Calculations on interstitial Si at the Si core of the 90° Shockley partial in SiC (F-43m) (Burgers vector 1/6⟨112⟩, line along ⟨110⟩, glide plane (111), core structure: glide set, with the double-period reconstruction, one defect per 12.3 Å of line) with HSE06 on r2SCAN geometries (remark: the same calculation in r2SCAN missed its lab check in Si; the core shifts or is rebuilt, so it depends on the defects' spacing; an electronic state is unsure) yield a binding energy to the dislocation (positive = attractive) at a Fermi level 0.64 eV above the VBM of 2.79 eV and a binding energy to the dislocation (positive = attractive) at a Fermi level 2.23 eV above the VBM of 4.26 eV.
Calculations on interstitial Ni at the 90° Shockley partial in Si (Fd-3m) (Burgers vector 1/6⟨112⟩, line along ⟨110⟩, glide plane (111), core structure: glide set, with the single-period reconstruction, one defect per 15.4 Å of line) with HSE06 on r2SCAN geometries (remark: the same calculation in r2SCAN missed its lab check; the clean core has a lower form, which was corrected for) yield a defect–dislocation binding energy for q = 0, positive for attraction of 0.61 eV.